DFT results

| Formula | Symmetry | Case | Method | Remark | Result |
|---|---|---|---|---|---|
| cubic ZnIn2S4 | Fd-3m | In vacancy | r2SCAN with HSE06 band edges | further charges may be stable | emission width at 300 K (electron capture at charge +2) 0.45 eV |
| SnBiSbO6 | P312 | Bi vacancy | r2SCAN with HSE06 band edges | - | emission width at 300 K (electron capture at charge -2) 0.68 eV |